Calculated properties

Compound & Symmetry & Case & Functional & Remark & Formation enthalpy [eV per atom] \\
\hline
TaW & Cmmm & - & PBEsol & doubtful: it includes the strain energy of another functional's geometry & -0.06 \\
Sn4SSe3 & Cm & - & rVV10 & doubtful: the k-mesh, or the interpolation on it, may be too coarse & -0.54 \\
NbTaC2 & P-6 & - & PBE & - & -0.13 \\
AlB3N3P & P3m1 & - & r2SCAN+D3(BJ) & doubtful & -0.25 \\
SnAuAg2 & Pmm2 & - & r2SCAN & doubtful: it includes the strain energy of another functional's geometry & -0.02 \\
cubic ZrPbO3 & Pm-3m & Pmmm initial structure & SevenNet-0 (machine-learned potential) & - & -2.41 \\
PtCd2 & Fm-3m & - & MACE-MPA-0 (machine-learned potential) & - & -0.24 \\
LaB5P & P4mm & - & PBE & - & -0.17 \\
SnS2O6 & Pa-3 & - & r2SCAN & - & -1.40 \\
Hg2SeTe & R3m & - & PBEsol & - & -0.16 \\
WMgSr2O6 & P4/mcc & - & PBE & - & -2.69 \\
Zn2CdMn3 & Cmmm & - & MACE-MPA-0 (machine-learned potential) & - & 0.14 \\